Calculated properties

Within r2SCAN+U, the (103) surface of BaYFe2O5 in P4/mmm (ending in O over Fe, O, YO0.5 (out of YO) and O, from the bulk band edges) is found to have an ionization energy of 4.45 eV.

the (01-12) V2Fe3Ge2 surface in R3m, No. 160 (outermost layer Fe, subsurface 2 Ge, from the bulk band edges) was studied in DFT-r2SCAN, where its ionization energy equals 4.59 eV.

Within DFT-r2SCAN, the (01-12) PdGeF6 surface in R-3, No. 148 (outermost layer F, subsurface 2 F, from the bulk band edges) is found to have an ionization energy of 9.01 eV.

the (110) Sr2TiMoO6 surface in C2/m, No. 12 (outermost layer O, subsurface SrO, from the bulk band edges) was studied in r2SCAN+U, where its ionization energy equals 3.65 eV.

Within DFT-HSE06, the (101) Cs2CrO4 surface in Pnma, No. 62 (outermost layer O, subsurface O, from the bulk band edges) is found to have an ionization energy of 7.34 eV.

the (0001) BiAsSe3 surface in R3m, No. 160 (outermost layer Se, subsurface Bi, from the bulk band edges) was studied in r2SCAN+rVV10, where its ionization energy equals 5.62 eV.

the (20-3) SrP3 surface in C2/m, No. 12 (outermost layer SrP5, subsurface SrP, from the bulk band edges) was studied in DFT-r2SCAN, where its ionization energy equals 3.99 eV.

Within DFT-r2SCAN, a (20-1) slab of Zn2O(SO4) in C2/m, No. 12 (outermost layer 2 O, subsurface O, from the bulk band edges) is found to have an ionization energy of 7.81 eV.

Within r2SCAN+rVV10, the (010) surface of HgZnTe2 in Pmc21 (ending in Te over Zn, from the bulk band edges) is found to have an ionization energy of 5.17 eV.

the (100) Ba3SiO5 surface in I4/mcm, No. 140 (outermost layer Ba, subsurface 2 O, from the bulk band edges) was studied in DFT-r2SCAN, where its ionization energy equals 3.36 eV.

A (110) slab of Rb2VO(P2O7) in P212121, No. 19 (outermost layer O, subsurface RbO, from the bulk band edges) was studied in DFT-HSE06, where its ionization energy equals 6.38 eV.

the (100) Bi5Nb3O15 surface in Pnc2, No. 30 (outermost layer a half layer of Bi, subsurface O, from the bulk band edges) was studied in DFT-HSE06, where its ionization energy equals 6.04 eV.

Within r2SCAN+U+rVV10, the (10-17) surface of CrBr3 in R-3 (ending in Br over Br, Br, Cr, Br and Cr, from the bulk band edges) is found to have an ionization energy of 7.35 eV.

the (131) LiLa4NiO8 surface in Cmmm, No. 65 (outermost layer a half layer of O, subsurface 2 La, from the bulk band edges) was studied in DFT-HSE06, where its ionization energy equals 6.48 eV.

the (10-10) NaTb(SO4)2·H2O surface in P3121, No. 152 (outermost layer O, subsurface 3 O, H (out of OH), a half layer of H, S, NaTbO, S, a half layer of H and OH, from the bulk band edges) was studied in DFT-HSE06 (remark: 4f levels left out), where its ionization energy equals 8.67 eV.

the (101) AgZn2AlSe4 surface in I-42m, No. 121 (outermost layer a half layer of Ag, subsurface Se, from the bulk band edges) was studied in DFT-HSE06, where its ionization energy equals 6.21 eV.

the (001) CsCN7 surface in P212121, No. 19 (outermost layer N, subsurface N, from the bulk band edges) was studied in DFT-r2SCAN, where its ionization energy equals 6.49 eV.

Within DFT-HSE06, the (111) surface of La2MgO4 in Cmce (ending in Mg2O2 over O, from the bulk band edges) is found to have an ionization energy of 5.97 eV.

Within DFT-HSE06, the (10-11) ferroelectric BaAl2O4 surface (outermost layer O, subsurface 2 O, from the bulk band edges) is found to have an ionization energy of 6.90 eV.

Within DFT-HSE06, the (01-18) ZnInAsTe surface in R3m, No. 160 (outermost layer InAs, subsurface ZnTe, from the bulk band edges) is found to have an ionization energy of 5.27 eV.

Within DFT-r2SCAN, the (110) Zn2GeSiN4 surface in I-4, No. 82 (outermost layer N, subsurface ZnSi, from the bulk band edges) is found to have an ionization energy of 6.51 eV.

the (112) BiPS4 surface in Ibca, No. 73 (outermost layer S, subsurface S, a half layer of S and 2 S, from the bulk band edges) was studied in r2SCAN+rVV10, where its ionization energy equals 6.48 eV.

the (001) Sr2BiV3O11 surface in P-1, No. 2 (outermost layer O, subsurface O and SrBiO, from the bulk band edges) was studied in DFT-HSE06, where its ionization energy equals 7.02 eV.

the (110) Cd2GeSiP4 surface in I-4, No. 82 (outermost layer P, subsurface CdSi, from the bulk band edges) was studied in DFT-r2SCAN, where its ionization energy equals 5.51 eV.